First-principles data

At the LDA level, O5SSbScZn2 (space group P1) (remark: doubtful: it includes the strain energy of another functional's geometry) shows an energy of mixing from ScZn2SbO6 and ScZn2SbS6 in the R3 structure of 61.79 meV/atom. At the AM05 level, ScZn2SbS3O3 (space group P1) (remark: doubtful: it includes the strain energy of another functional's geometry) shows an energy of mixing from ScZn2SbO6 and ScZn2SbS6 in the R3 structure of 49.74 meV/atom.